Calculated properties

With PBEsol, we obtain for the (110) surface plane of ordered Ga0.5Al0.5N (space group P4/mmm, tetragonal) (12.4 Å thin film) a surface energy of 1.24 J m⁻². Calculations on a neutral Sn-on-Ge antisite (site 1 of 2) in SnGeSiN4 (space group Pm) (28-atom cell, from the pure elements) with r2SCAN yield an energy of formation of 1.52 eV. With BLYP+D3, we obtain for the (11-20) surface plane of ordered ZnS0.5Se0.5 (space group P3m1, trigonal) (3.8 Å thin film) an IP of 5.78 eV. Calculations on CoPtAl2 (space group P4/mmm, tetragonal) with SevenNet-0 (machine-learned potential) yield a shear modulus (VRH average) of 35.61 GPa, a VRH Young's modulus of 99.81 GPa, an elastic tensor component C11 of 180.8 GPa, an elastic tensor component C12 of 151.5 GPa, an elastic tensor component C13 of 164.6 GPa and an elastic tensor component C33 of 218.2 GPa. Calculations on a C substitutional on N (CN) (site 3 of 4) in YScGa4N6 (space group Cm, monoclinic) (5.56% C substitution) with PBE (remark: doubtful) yield a net spin magnetic moment per cell of 0.998 μB. Calculations on the (001) surface plane of α-Ta (11.5 Å thin film) with LDA (VWN) (remark: doubtful: it includes the strain energy of another functional's geometry) yield a surface energy of 2.94 J m⁻². In the lab, Ta (bcc, Im-3m) shows a mean surface energy of 2.9 J/m² (value for 0 K). With PBEsol, we obtain for the (100) surface of Ti4CN (space group I-4m2) (8.3 Å film) an electron work function of 3.55 eV. With r2SCAN, we obtain for the (11-20) surface plane of alpha-NaFeO2-type KBiS2 (8.2 Å thin film) an electron affinity (EA) of 2.17 eV. With SevenNet-l3i5 (machine-learned potential), we obtain for ordered In0.25Ga0.5Al0.25Sb0.25As0.75 (space group Cm, monoclinic) a cell volume per atom of 26.5 Å³ per atom. Calculations on a freestanding sheet of orthorhombic WTe2 (2-layer stack) with PBE yield a DOS within ~0.2 eV of EF of 0.175 states/eV per atom. With PBE, we obtain for CuGaPCl (space group I212121) an a of 5.649 Å, a length of lattice vector b of 5.789 Å and a unit cell dimension c of 10.73 Å. With PBE, we obtain for YScCu2 (space group P4/mmm, tetragonal) a DOS within ~0.4 eV of EF of 0.789 states/eV per atom, a shear modulus (VRH average) of 35.34 GPa, a VRH Young's modulus of 92.02 GPa and a mixing energy relative to YCu and ScCu in the Pm-3m structure of 29.87 meV atom⁻¹. With r2SCAN, we obtain for a neutral N interstitial in RuPt (space group P-6m2) (36-atom cell) a maximum change in position of a host atom of 0.390 Å. With PBE, we obtain for a Sr substitutional on Ba (SrBa) (site 2 of 2) in Ba3Zr2HfO9 (space group P-3m1, trigonal) (1 in every 6 substituted) an a of 5.951 Å, a unit cell dimension c of 7.286 Å, an average distance from the impurity site to the 12 nearest atoms of 2.960 Å and a change in average atomic volume of -0.629 %. With PBEsol, we obtain for an Al substitutional on Zn (AlZn) in ZnGa2O4 (space group I4_1/amd, tetragonal) (1 in every 4 substituted) an a of 5.914 Å, a unit cell dimension c of 8.379 Å, an average distance from the impurity site to the 4 nearest atoms of 1.837 Å and a change in average atomic volume of 0.613 %. With PBEsol, we obtain for a neutral Cu-on-Rh antisite in CuRh2Se4 (space group I41/amd) (28-atom cell, from the pure elements) an energy of formation of 1.32 eV.